Relaxed structures from a DFT study of Mn on Ga's site next to Si on Ga's site in GaN (P63mc)

They can include metastable forms and reference structures, such as a clean host or a free molecule. Learned potentials proposed many of the starting structures, and made any amorphous part.

A periodic cell (Ga148MnN150Si, charge +2, net moment 3 μB), relaxed in r2SCAN:
300
Lattice="15.919 0 0 -7.9595 13.7863 0 0 0 15.5531" pbc="T T T"
Ga -0.004 1.845 -0.001
Ga 3.182 1.837 0
Ga 6.37 1.826 0.003
Ga 9.552 1.831 0.004
Ga 12.733 1.839 -0.001
Ga -1.589 4.602 0
Ga 1.596 4.587 0
Ga 4.776 4.596 -0.001
Ga 7.958 4.592 0.002
Ga 11.142 4.595 0.002
Ga -3.181 7.342 0.019
Ga 0.03 7.343 0.01
Ga 3.175 7.352 0.009
Ga 6.367 7.351 0.004
Ga 9.543 7.353 0.005
Ga -4.822 10.131 0.015
Si 1.626 10.114 0.001
Ga 4.778 10.13 0.01
Ga 7.942 10.114 0.001
Ga 0.02 12.832 0.018
Ga -6.386 12.878 0.002
Ga -3.224 12.866 0.013
Ga 3.208 12.858 0.01
Ga 6.372 12.877 0.001
N -1.602 10.102 1.841
N 1.605 10.112 1.786
N 12.732 1.84 1.95
N -1.592 4.603 1.949
N 4.776 4.595 1.95
N 0.006 7.352 1.946
N 3.183 7.355 1.949
N 0.001 12.854 1.949
N -0.002 1.843 1.951
N 3.183 1.837 1.951
N 6.368 1.831 1.951
N 9.549 1.833 1.952
N 1.593 4.596 1.95
N 7.958 4.593 1.953
N 11.141 4.596 1.951
N -3.186 7.353 1.955
N 6.367 7.353 1.953
N 9.548 7.353 1.954
N -4.791 10.115 1.956
N 4.776 10.115 1.951
N 7.952 10.113 1.952
N -6.373 12.871 1.953
N -3.192 12.865 1.952
N 3.185 12.866 1.95
N 6.366 12.871 1.952
Ga 0.022 9.179 2.546
Ga 1.587 0.924 2.595
Ga 4.771 0.927 2.598
Ga 7.96 0.925 2.597
Ga 11.145 0.926 2.596
Ga 14.327 0.924 2.595
Ga -0.001 3.677 2.595
Ga 3.185 3.675 2.594
Ga 6.368 3.675 2.594
Ga 9.549 3.676 2.595
Ga 12.734 3.678 2.593
Ga -1.594 6.43 2.599
Ga 1.6 6.422 2.599
Ga 4.782 6.428 2.595
Ga 7.957 6.43 2.597
Ga 11.131 6.428 2.599
Ga -3.225 9.181 2.584
Ga 3.204 9.183 2.577
Ga 6.37 9.188 2.598
Ga 9.534 9.187 2.601
Ga -4.792 11.954 2.604
Ga -1.605 11.974 2.584
Ga 1.603 11.956 2.579
Ga 4.785 11.954 2.601
Ga 7.955 11.951 2.597
N 1.591 0.921 4.546
N 4.776 0.916 4.546
N 7.959 0.912 4.543
N 11.141 0.917 4.544
N 14.325 0.921 4.545
N -0.001 3.68 4.545
N 3.183 3.677 4.545
N 6.367 3.673 4.544
N 9.551 3.674 4.545
N 12.735 3.679 4.544
N -1.591 6.439 4.543
N 1.591 6.436 4.542
N 4.774 6.435 4.544
N 7.958 6.433 4.547
N 11.143 6.436 4.547
N -3.178 9.197 4.525
N 0.002 9.205 4.488
N 3.172 9.197 4.519
N 6.364 9.191 4.546
N 9.549 9.191 4.548
N -4.779 11.949 4.548
N -1.594 11.938 4.521
N 1.592 11.936 4.518
N 4.775 11.949 4.545
N 7.957 11.948 4.547
Ga -0.002 1.84 5.186
Ga 3.182 1.839 5.187
Ga 6.367 1.837 5.188
Ga 9.551 1.838 5.188
Ga 12.735 1.84 5.187
Ga -1.592 4.595 5.188
Ga 1.592 4.594 5.188
Ga 4.775 4.594 5.187
Ga 7.958 4.594 5.187
Ga 11.142 4.594 5.188
Ga -3.185 7.352 5.184
Ga 0.001 7.355 5.172
Ga 3.184 7.353 5.18
Ga 6.367 7.351 5.188
Ga 9.548 7.351 5.19
Ga -4.781 10.112 5.186
Ga -1.592 10.109 5.178
Ga 1.592 10.111 5.181
Ga 4.774 10.112 5.181
Ga 7.956 10.112 5.19
Ga -6.373 12.871 5.189
Ga -3.189 12.867 5.186
Ga 0.001 12.863 5.175
Ga 3.186 12.868 5.181
Ga 6.368 12.871 5.189
N -0.001 1.84 7.138
N 3.185 1.837 7.139
N 6.368 1.835 7.14
N 9.55 1.836 7.14
N 12.733 1.839 7.139
N -1.592 4.6 7.139
N 1.592 4.598 7.139
N 4.776 4.596 7.138
N 7.959 4.594 7.139
N 11.143 4.596 7.14
N -3.183 7.357 7.135
N 0 7.359 7.125
N 3.183 7.355 7.131
N 6.366 7.353 7.14
N 9.551 7.353 7.141
N -4.773 10.109 7.137
N -1.589 10.108 7.127
N 1.589 10.109 7.129
N 4.772 10.11 7.132
N 7.958 10.11 7.141
N -6.367 12.867 7.141
N -3.18 12.863 7.137
N -0.001 12.862 7.128
N 3.18 12.865 7.133
N 6.365 12.868 7.14
Ga 1.591 0.921 7.777
Ga 4.776 0.919 7.777
Ga 7.959 0.916 7.776
Ga 11.143 0.919 7.777
Ga 14.326 0.921 7.777
Ga -0.001 3.678 7.777
Ga 3.185 3.676 7.777
Ga 6.368 3.676 7.777
Ga 9.551 3.676 7.777
Ga 12.734 3.678 7.778
Ga -1.591 6.437 7.774
Ga 1.593 6.436 7.773
Ga 4.775 6.433 7.776
Ga 7.959 6.432 7.777
Ga 11.143 6.434 7.777
Ga -3.184 9.191 7.777
Ga 0 9.189 7.773
Ga 3.186 9.189 7.771
Ga 6.366 9.19 7.776
Ga 9.55 9.19 7.777
Ga -4.777 11.948 7.776
Ga -1.59 11.946 7.777
Ga 1.592 11.949 7.771
Ga 4.774 11.948 7.776
Ga 7.958 11.949 7.778
N 1.591 0.92 9.73
N 4.777 0.914 9.734
N 7.96 0.911 9.736
N 11.143 0.916 9.733
N 14.326 0.921 9.731
N -0.001 3.679 9.731
N 3.185 3.676 9.731
N 6.368 3.673 9.732
N 9.552 3.675 9.732
N 12.736 3.678 9.732
N -1.589 6.44 9.735
N 1.592 6.438 9.733
N 4.773 6.434 9.733
N 7.959 6.433 9.731
N 11.146 6.436 9.734
N -3.181 9.194 9.737
N 0.002 9.19 9.73
N 3.186 9.191 9.727
N 6.365 9.192 9.733
N 9.552 9.192 9.734
N -4.775 11.947 9.734
N -1.588 11.943 9.74
N 1.591 11.948 9.73
N 4.773 11.947 9.734
N 7.958 11.949 9.731
Ga 1.597 10.109 10.346
Ga -0.001 1.84 10.366
Ga 3.183 1.838 10.366
Ga 6.368 1.837 10.367
Ga 9.552 1.838 10.366
Ga 12.736 1.84 10.367
Ga -1.592 4.596 10.366
Ga 1.593 4.594 10.364
Ga 4.777 4.594 10.367
Ga 7.959 4.594 10.367
Ga 11.143 4.595 10.367
Ga -3.185 7.353 10.368
Ga 0.003 7.353 10.369
Ga 3.187 7.354 10.368
Ga 6.368 7.352 10.366
Ga 9.55 7.352 10.367
Ga -4.779 10.111 10.367
Ga -1.587 10.103 10.363
Ga 4.776 10.11 10.368
Ga 7.958 10.111 10.366
Ga -6.371 12.87 10.365
Ga -3.186 12.866 10.365
Ga 0.004 12.864 10.37
Ga 3.185 12.868 10.368
Ga 6.368 12.87 10.364
N -0.001 1.842 12.321
N 3.187 1.835 12.323
N 6.371 1.831 12.326
N 9.549 1.834 12.325
N 12.732 1.84 12.324
N -1.592 4.605 12.325
N 1.594 4.597 12.321
N 4.777 4.596 12.324
N 7.959 4.593 12.323
N 11.143 4.599 12.325
N -3.183 7.363 12.338
N 0.007 7.365 12.342
N 3.185 7.365 12.337
N 6.368 7.353 12.322
N 9.55 7.353 12.323
N -4.773 10.11 12.334
N -1.575 10.095 12.345
N 1.599 10.11 12.306
N 4.768 10.108 12.335
N 7.956 10.111 12.323
N -6.369 12.869 12.321
N -3.179 12.857 12.334
N 3.177 12.861 12.336
N 6.366 12.87 12.32
N 0.006 12.849 12.351
Ga -3.187 9.196 12.946
Ga 0.035 9.196 12.946
Ga -1.596 11.936 12.932
Ga 1.589 0.923 12.958
Ga 4.776 0.92 12.957
Ga 7.961 0.917 12.957
Ga 11.143 0.921 12.958
Ga 14.327 0.923 12.958
Ga 0 3.678 12.956
Ga 3.187 3.674 12.956
Ga 6.369 3.675 12.958
Ga 9.55 3.676 12.957
Ga 12.735 3.679 12.958
Ga -1.59 6.437 12.959
Ga 1.6 6.426 12.955
Ga 4.781 6.433 12.957
Ga 7.958 6.431 12.958
Ga 11.138 6.434 12.958
Ga 3.179 9.199 12.952
Ga 6.367 9.188 12.957
Ga 9.543 9.188 12.958
Ga 1.604 11.928 12.952
Ga -4.787 11.952 12.959
Ga 4.783 11.952 12.956
Ga 7.957 11.95 12.957
N 1.589 0.924 14.913
N 4.783 0.9 14.914
N 7.963 0.867 14.917
N 11.132 0.896 14.915
N 14.324 0.924 14.912
N -0.001 3.687 14.911
N 3.188 3.675 14.911
N 6.368 3.665 14.914
N 9.55 3.668 14.914
N 12.736 3.684 14.914
N 1.598 6.438 14.91
N 7.956 6.431 14.914
N -1.576 6.473 14.917
N 4.763 6.452 14.914
N 11.15 6.45 14.916
N 6.34 9.19 14.914
N 9.538 9.19 14.914
N -1.605 11.87 14.947
N 4.779 11.95 14.911
N 7.953 11.948 14.912
N -4.791 11.951 14.913
N -3.165 9.253 14.961
N 0.167 9.29 14.98
N 3.07 9.27 14.965
N 1.605 11.791 14.965
Mn -1.583 10.099 15.528

A periodic cell (Ga148MnN150Si, charge +1, net moment 4 μB), relaxed in r2SCAN:
300
Lattice="15.919 0 0 -7.9595 13.7863 0 0 0 15.5531" pbc="T T T"
Ga 0.012 1.799 0.014
Ga 3.185 1.833 0.003
Ga 6.367 1.838 0
Ga 1.595 4.588 0.015
Ga 4.775 4.594 0.001
Ga 7.955 4.598 -0.001
Ga 3.176 7.349 0.004
Ga -3.212 7.383 0.014
Ga -0.006 7.36 0.015
Ga 6.36 7.352 0.001
Ga 9.539 7.354 -0.001
Ga -4.785 10.117 0.002
Ga -1.596 10.114 0.003
Ga 1.59 10.111 0.001
Ga 4.771 10.104 0.001
Ga 7.953 10.107 -0.001
Ga -6.366 12.856 0.002
Ga -3.184 12.867 0
Ga -0.001 12.868 0
Ga 3.183 12.863 -0.001
Ga 6.362 12.856 -0.001
N 9.557 1.842 1.945
N 12.746 1.861 1.912
N -1.544 4.623 1.922
N 7.969 4.596 1.949
N 11.168 4.594 1.912
N 9.553 7.351 1.95
N 3.189 12.876 1.949
N 6.367 12.87 1.95
N 0.008 1.833 1.958
N 3.187 1.838 1.955
N 6.372 1.84 1.952
N 1.607 4.597 1.961
N 4.783 4.595 1.953
N -3.185 7.363 1.958
N 0.009 7.365 1.961
N 3.185 7.354 1.956
N 6.368 7.352 1.953
N -4.778 10.112 1.954
N -1.592 10.113 1.955
N 1.595 10.117 1.953
N 4.775 10.111 1.953
N 7.958 10.11 1.951
N -6.368 12.865 1.954
N -3.183 12.868 1.953
N 0.003 12.871 1.952
Ga 1.6 0.913 2.599
Ga 4.78 0.919 2.593
Ga 7.963 0.922 2.591
Ga 11.152 0.929 2.578
Ga 14.33 0.922 2.584
Ga 0.025 3.673 2.592
Ga 3.196 3.674 2.598
Ga 6.375 3.677 2.593
Ga 9.564 3.68 2.578
Ga 12.755 3.688 2.568
Ga 1.596 6.437 2.6
Ga 4.777 6.434 2.594
Ga 7.96 6.435 2.592
Ga 11.146 6.435 2.584
Ga -1.583 6.458 2.592
Ga -3.185 9.202 2.599
Ga 0.004 9.203 2.598
Ga 3.184 9.193 2.594
Ga 6.367 9.191 2.593
Ga 9.55 9.192 2.593
Ga -4.775 11.949 2.595
Ga 4.776 11.949 2.592
Ga 7.959 11.948 2.593
Ga -1.59 11.953 2.593
Ga 1.596 11.955 2.593
N 4.779 0.92 4.546
N 7.965 0.923 4.544
N 11.151 0.926 4.532
N 14.328 0.922 4.537
N 0.005 3.677 4.544
N 6.373 3.678 4.545
N 9.561 3.68 4.532
N 12.749 3.685 4.521
N -1.589 6.439 4.544
N 4.776 6.434 4.547
N 7.961 6.434 4.545
N 11.146 6.434 4.537
N 3.184 9.192 4.547
N 6.367 9.191 4.545
N 9.552 9.191 4.546
N -4.775 11.949 4.547
N 7.959 11.949 4.546
N -1.59 11.951 4.546
N 1.595 11.952 4.545
N 4.777 11.95 4.545
N 1.594 0.919 4.551
N 3.188 3.677 4.55
N 1.592 6.434 4.552
N -3.183 9.194 4.551
N 0.002 9.195 4.55
Ga 0.002 1.838 5.184
Ga 3.188 1.838 5.188
Ga 6.37 1.84 5.183
Ga 9.557 1.842 5.177
Ga 12.741 1.842 5.172
Ga -1.582 4.602 5.178
Ga 1.597 4.597 5.189
Ga 4.78 4.596 5.187
Ga 7.965 4.596 5.18
Ga 11.149 4.599 5.172
Ga -3.184 7.355 5.184
Ga 0.003 7.358 5.189
Ga 3.185 7.354 5.188
Ga 6.368 7.353 5.184
Ga 9.552 7.353 5.182
Ga -4.777 10.112 5.186
Ga -1.59 10.114 5.188
Ga 1.594 10.114 5.187
Ga 4.776 10.111 5.184
Ga 7.959 10.11 5.184
Ga -6.367 12.866 5.186
Ga -3.182 12.869 5.185
Ga 0.002 12.87 5.183
Ga 3.187 12.873 5.18
Ga 6.368 12.869 5.182
N -0.003 1.84 7.142
N 3.183 1.839 7.141
N 6.368 1.839 7.137
N 9.555 1.841 7.135
N 12.736 1.84 7.128
N -1.589 4.597 7.133
N 1.589 4.594 7.145
N 4.775 4.595 7.141
N 7.963 4.594 7.136
N 11.145 4.596 7.128
N -3.184 7.35 7.142
N -0.003 7.352 7.145
N 3.181 7.352 7.142
N 6.366 7.352 7.138
N 9.553 7.351 7.138
N -4.777 10.11 7.139
N -1.592 10.11 7.141
N 1.591 10.111 7.141
N 4.774 10.11 7.138
N 7.958 10.11 7.138
N -6.369 12.867 7.139
N -3.184 12.868 7.138
N 0 12.868 7.137
N 3.184 12.872 7.136
N 6.367 12.87 7.138
Ga 1.593 0.918 7.775
Ga 4.776 0.919 7.776
Ga 7.959 0.92 7.771
Ga 11.145 0.921 7.771
Ga 14.325 0.92 7.774
Ga -0.002 3.677 7.78
Ga 3.183 3.676 7.78
Ga 6.368 3.676 7.775
Ga 9.554 3.678 7.771
Ga 12.737 3.678 7.753
Ga -1.593 6.432 7.78
Ga 1.591 6.433 7.781
Ga 4.774 6.434 7.778
Ga 7.958 6.434 7.772
Ga 11.142 6.432 7.774
Ga -3.185 9.193 7.775
Ga -0.001 9.191 7.78
Ga 3.183 9.19 7.778
Ga 6.366 9.19 7.775
Ga 9.55 9.191 7.775
Ga -4.776 11.949 7.776
Ga -1.592 11.949 7.776
Ga 1.592 11.949 7.775
Ga 4.774 11.947 7.772
Ga 7.958 11.948 7.775
N 1.588 0.919 9.73
N 4.774 0.919 9.73
N 7.959 0.919 9.726
N 11.149 0.925 9.737
N 14.317 0.924 9.739
N -0.016 3.678 9.747
N 3.175 3.677 9.738
N 6.367 3.677 9.731
N 9.559 3.679 9.737
N 12.733 3.676 9.707
N -1.599 6.42 9.747
N 1.584 6.43 9.739
N 4.771 6.432 9.732
N 7.956 6.432 9.728
N 11.142 6.423 9.739
N -3.187 9.188 9.73
N -0.004 9.183 9.738
N 3.18 9.188 9.732
N 6.364 9.189 9.729
N 9.549 9.187 9.731
N -4.778 11.947 9.73
N -1.593 11.947 9.73
N 1.592 11.948 9.731
N 4.773 11.947 9.728
N 7.954 11.948 9.731
Ga 0 1.833 10.366
Ga 3.182 1.836 10.369
Ga 6.365 1.838 10.366
Ga 9.546 1.836 10.361
Ga 12.733 1.853 10.351
Ga -1.612 4.584 10.364
Ga 1.583 4.594 10.376
Ga 4.772 4.595 10.369
Ga 7.958 4.597 10.363
Ga 11.155 4.587 10.351
Ga -0.006 7.347 10.376
Ga 9.546 7.35 10.364
Ga -3.188 7.356 10.366
Ga 3.179 7.35 10.371
Ga 6.363 7.352 10.366
Ga -4.78 10.11 10.366
Ga -1.595 10.11 10.369
Ga 1.589 10.108 10.369
Ga 4.772 10.107 10.366
Ga 7.955 10.108 10.366
Ga -6.37 12.865 10.366
Ga -3.186 12.867 10.368
Ga -0.002 12.866 10.366
Ga 3.184 12.866 10.363
Ga 6.362 12.864 10.364
N -0.006 1.832 12.321
N 3.178 1.837 12.323
N 6.367 1.839 12.319
N 9.55 1.838 12.315
N 1.549 4.585 12.338
N 4.769 4.592 12.324
N 7.982 4.592 12.319
N -0.031 7.321 12.338
N 3.169 7.345 12.326
N 6.364 7.348 12.321
N 9.56 7.329 12.32
N -3.193 7.352 12.321
N -4.782 10.107 12.319
N -1.596 10.106 12.323
N 1.585 10.106 12.324
N 4.769 10.11 12.321
N 7.954 10.107 12.321
N -6.374 12.864 12.319
N -3.187 12.866 12.322
N 0 12.867 12.319
N 3.192 12.889 12.319
N 6.351 12.887 12.32
N 12.731 1.984 12.351
N -1.737 4.512 12.378
N 11.266 4.52 12.351
Si 12.712 3.663 12.943
Ga 1.595 0.91 12.963
Ga 4.774 0.918 12.961
Ga 7.952 0.915 12.959
Ga 11.131 0.933 12.963
Ga 14.331 0.929 12.964
Ga -0.024 3.645 12.984
Ga 3.172 3.672 12.965
Ga 6.369 3.675 12.959
Ga 9.556 3.659 12.963
Ga -1.632 6.43 12.984
Ga 1.579 6.427 12.974
Ga 4.768 6.431 12.963
Ga 7.955 6.431 12.962
Ga 11.153 6.433 12.964
Ga -3.191 9.199 12.963
Ga -0.01 9.184 12.965
Ga 3.178 9.187 12.963
Ga 6.362 9.188 12.961
Ga 9.549 9.185 12.959
Ga -4.78 11.946 12.959
Ga -1.594 11.947 12.961
Ga 4.771 11.946 12.962
Ga 7.953 11.95 12.959
Ga 1.591 11.951 12.959
N 12.692 3.652 14.697
N 1.6 0.902 14.913
N 4.777 0.919 14.913
N 7.961 0.92 14.91
N 11.143 0.918 14.906
N 14.326 0.912 14.906
N 0.012 3.624 14.942
N 3.182 3.673 14.915
N 6.368 3.676 14.91
N 9.549 3.677 14.906
N 1.576 6.425 14.924
N 4.768 6.432 14.915
N 7.953 6.433 14.912
N 11.136 6.437 14.906
N -1.632 6.471 14.942
N -3.195 9.207 14.913
N -0.004 9.192 14.915
N 3.178 9.186 14.915
N 6.362 9.188 14.913
N 9.547 9.189 14.911
N -4.777 11.948 14.912
N 1.592 11.949 14.91
N 4.771 11.944 14.912
N 7.955 11.946 14.911
N -1.592 11.95 14.913
Ga 12.738 1.837 15.514
Mn -1.575 4.606 15.53
Ga 11.143 4.599 15.514
Ga 9.548 1.837 15.551

A periodic cell (Ga148MnN150Si, net moment 5 μB), relaxed in r2SCAN:
300
Lattice="15.919 0 0 -7.9595 13.7863 0 0 0 15.5531" pbc="T T T"
Ga 3.186 1.823 0
Ga 6.372 1.839 0.002
Ga 9.546 1.839 0.002
Ga 12.732 1.823 0
Mn -0.001 1.862 -0.001
Ga 4.773 4.594 0
Ga 7.959 4.597 -0.001
Ga 11.145 4.594 0
Ga -3.189 7.356 0.002
Ga -0.001 7.356 0
Ga 3.188 7.356 0.002
Ga 6.368 7.353 0.002
Ga 9.549 7.353 0.002
Ga -4.775 10.106 0
Ga -1.594 10.111 0
Ga 1.592 10.111 0
Ga 4.774 10.106 0
Ga 7.959 10.114 0.001
Ga -0.001 12.868 -0.001
N -1.579 4.59 1.924
N 1.578 4.59 1.924
N -0.001 7.353 1.949
N 3.187 1.835 1.954
N 6.369 1.839 1.955
N 9.549 1.839 1.955
N 12.731 1.835 1.954
N 4.771 4.594 1.951
N 7.959 4.595 1.953
N 11.146 4.594 1.951
N -3.184 7.35 1.953
N 3.182 7.35 1.953
N 6.367 7.351 1.954
N 9.551 7.351 1.954
N -4.775 10.106 1.954
N -1.592 10.109 1.953
N 1.591 10.109 1.953
N 4.773 10.106 1.954
N 7.959 10.109 1.955
N -6.366 12.865 1.955
N -3.184 12.866 1.953
N -0.001 12.867 1.953
N 3.183 12.866 1.953
N 6.364 12.865 1.955
N -0.001 1.841 2.052
Ga 1.584 0.921 2.598
Ga 4.774 0.919 2.592
Ga 7.959 0.919 2.593
Ga 11.144 0.919 2.592
Ga 14.333 0.921 2.598
Ga -0.001 3.663 2.606
Ga 3.174 3.671 2.58
Ga 6.365 3.676 2.591
Ga 9.553 3.676 2.591
Ga 12.744 3.671 2.58
Ga -1.59 6.426 2.581
Ga 1.589 6.426 2.581
Ga 4.774 6.432 2.592
Ga 7.959 6.433 2.592
Ga 11.143 6.432 2.592
Ga -3.184 9.189 2.593
Ga -0.001 9.191 2.592
Ga 3.183 9.189 2.593
Ga 6.367 9.191 2.592
Ga 9.551 9.191 2.592
Ga -4.778 11.948 2.591
Ga -1.593 11.948 2.59
Ga 1.592 11.948 2.59
Ga 4.777 11.948 2.591
Ga 7.959 11.953 2.59
N 4.777 0.919 4.548
N 7.959 0.919 4.547
N 11.141 0.919 4.548
N 3.18 3.677 4.539
N 6.367 3.677 4.546
N 9.551 3.677 4.546
N 12.738 3.677 4.539
N -1.593 6.433 4.538
N 1.592 6.433 4.538
N 4.775 6.433 4.546
N 7.959 6.433 4.546
N 11.143 6.433 4.546
N -3.184 9.19 4.547
N -0.001 9.189 4.546
N 3.182 9.19 4.547
N 6.367 9.19 4.546
N 9.551 9.19 4.546
N -4.775 11.945 4.547
N -1.592 11.947 4.545
N 1.591 11.947 4.545
N 4.774 11.945 4.547
N 7.959 11.949 4.549
N 1.602 0.913 4.562
N 14.316 0.913 4.562
N -0.001 3.689 4.564
Ga -0.001 1.835 5.168
Ga 3.183 1.838 5.187
Ga 6.367 1.838 5.183
Ga 9.55 1.838 5.183
Ga 12.734 1.838 5.187
Ga -1.595 4.598 5.185
Ga 1.594 4.598 5.185
Ga 4.772 4.594 5.181
Ga 7.959 4.595 5.184
Ga 11.145 4.594 5.181
Ga -0.001 7.35 5.18
Ga -3.183 7.352 5.181
Ga 3.182 7.352 5.181
Ga 6.367 7.353 5.183
Ga 9.551 7.353 5.183
Ga -4.776 10.109 5.184
Ga -1.593 10.11 5.183
Ga 1.591 10.11 5.183
Ga 4.775 10.109 5.184
Ga 7.959 10.111 5.182
Ga -6.367 12.866 5.188
Ga -3.185 12.867 5.183
Ga -0.001 12.867 5.183
Ga 3.184 12.867 5.183
Ga 6.365 12.866 5.188
N -0.001 1.838 7.132
N 3.183 1.841 7.146
N 6.368 1.839 7.138
N 9.55 1.839 7.138
N 12.734 1.841 7.146
N -1.596 4.599 7.139
N 1.595 4.599 7.139
N 4.774 4.595 7.138
N 7.959 4.596 7.139
N 11.144 4.595 7.138
N -3.182 7.352 7.139
N -0.001 7.351 7.139
N 3.181 7.352 7.139
N 6.367 7.353 7.138
N 9.551 7.353 7.138
N -4.776 10.11 7.139
N -1.593 10.11 7.138
N 1.591 10.11 7.138
N 4.775 10.11 7.139
N 7.959 10.109 7.137
N -6.368 12.868 7.145
N -3.184 12.867 7.138
N -0.001 12.867 7.138
N 3.183 12.867 7.138
N 6.366 12.868 7.145
Ga 1.587 0.922 7.776
Ga 4.776 0.919 7.774
Ga 7.959 0.919 7.775
Ga 11.141 0.919 7.774
Ga 14.331 0.922 7.776
Ga -0.001 3.675 7.752
Ga 3.183 3.679 7.778
Ga 6.367 3.677 7.775
Ga 9.551 3.677 7.775
Ga 12.734 3.679 7.778
Ga -1.593 6.433 7.778
Ga 1.591 6.433 7.778
Ga 4.775 6.434 7.774
Ga 7.959 6.434 7.776
Ga 11.142 6.434 7.774
Ga -3.185 9.191 7.776
Ga -0.001 9.192 7.774
Ga 3.183 9.191 7.776
Ga 6.367 9.191 7.776
Ga 9.55 9.191 7.776
Ga -4.776 11.948 7.777
Ga -1.593 11.949 7.776
Ga 1.591 11.949 7.776
Ga 4.775 11.948 7.777
Ga 7.959 11.947 7.776
N 1.581 0.929 9.742
N 4.775 0.92 9.727
N 7.959 0.92 9.729
N 11.142 0.92 9.727
N 14.337 0.929 9.742
N -0.001 3.679 9.704
N 3.175 3.683 9.739
N 6.364 3.679 9.731
N 9.554 3.679 9.731
N 12.742 3.683 9.739
N -1.591 6.427 9.74
N 1.589 6.427 9.74
N 4.775 6.435 9.729
N 7.959 6.435 9.73
N 11.143 6.435 9.729
N -3.184 9.189 9.731
N -0.001 9.19 9.729
N 3.183 9.189 9.731
N 6.367 9.192 9.73
N 9.551 9.192 9.73
N -1.593 11.949 9.73
N 1.592 11.949 9.73
N 7.959 11.948 9.727
N -4.778 11.951 9.731
N 4.776 11.951 9.731
Ga 3.186 1.838 10.363
Ga 6.367 1.839 10.368
Ga 9.551 1.839 10.368
Ga 12.731 1.838 10.363
Ga -0.001 1.862 10.372
Ga -1.578 4.588 10.354
Ga 1.576 4.588 10.354
Ga 4.773 4.598 10.368
Ga 7.959 4.597 10.368
Ga 11.144 4.598 10.368
Ga -3.186 7.352 10.368
Ga -0.001 7.357 10.368
Ga 3.184 7.352 10.368
Ga 6.367 7.355 10.368
Ga 9.55 7.355 10.368
Ga -4.778 10.112 10.369
Ga -1.593 10.112 10.368
Ga 1.592 10.112 10.368
Ga 4.776 10.112 10.369
Ga 7.959 10.112 10.37
Ga -6.372 12.869 10.366
Ga -3.185 12.868 10.37
Ga -0.001 12.868 10.369
Ga 3.184 12.868 10.37
Ga 6.371 12.869 10.366
N 3.188 1.844 12.308
N 6.366 1.841 12.319
N 9.551 1.841 12.319
N 12.729 1.844 12.308
N -1.467 4.528 12.347
N 1.466 4.528 12.347
N 4.748 4.596 12.322
N 7.959 4.596 12.322
N 11.169 4.596 12.322
N -3.17 7.332 12.322
N 3.169 7.332 12.322
N -0.001 7.353 12.32
N 6.363 7.352 12.322
N 9.554 7.352 12.322
N -4.776 10.111 12.321
N -1.593 10.109 12.321
N 1.592 10.109 12.321
N 4.775 10.111 12.321
N 7.959 10.114 12.322
N -6.381 12.89 12.313
N -3.188 12.87 12.322
N -0.001 12.868 12.322
N 3.186 12.87 12.322
N 6.38 12.89 12.312
N -0.001 2.009 12.373
Ga 1.607 0.936 12.982
Ga 4.777 0.92 12.966
Ga 7.959 0.922 12.962
Ga 11.141 0.92 12.966
Ga 14.31 0.936 12.982
Si -0.001 3.705 12.955
Ga 3.17 3.66 12.966
Ga 6.36 3.677 12.961
Ga 9.557 3.677 12.961
Ga 12.748 3.66 12.966
Ga -1.575 6.432 12.971
Ga 1.574 6.432 12.971
Ga 4.773 6.433 12.965
Ga 7.959 6.435 12.962
Ga 11.145 6.433 12.965
Ga -3.183 9.187 12.961
Ga -0.001 9.197 12.963
Ga 3.182 9.187 12.961
Ga 6.368 9.193 12.963
Ga 9.55 9.193 12.963
Ga -1.595 11.95 12.963
Ga 1.594 11.95 12.963
Ga -4.784 11.957 12.965
Ga 4.783 11.957 12.965
Ga 7.959 11.956 12.967
N -0.001 3.805 14.693
N 1.676 0.873 14.881
N 4.796 0.92 14.914
N 7.959 0.92 14.913
N 11.122 0.92 14.914
N 14.242 0.873 14.881
N 3.181 3.675 14.907
N 6.366 3.679 14.912
N 9.552 3.679 14.912
N 12.737 3.675 14.907
N -1.6 6.446 14.911
N 1.598 6.446 14.911
N 4.776 6.433 14.915
N 7.959 6.434 14.913
N 11.141 6.433 14.915
N -3.183 9.187 14.912
N -0.001 9.192 14.913
N 3.182 9.187 14.912
N 6.368 9.188 14.915
N 9.55 9.188 14.915
N -4.769 11.931 14.913
N -1.591 11.947 14.914
N 1.59 11.947 14.914
N 4.767 11.931 14.913
N 7.959 11.946 14.915
Ga -1.586 4.596 15.522
Ga 1.585 4.596 15.522
Ga -6.362 12.872 15.55
Ga 6.36 12.872 15.55
Ga -3.187 12.867 15.55
Ga 3.185 12.867 15.55
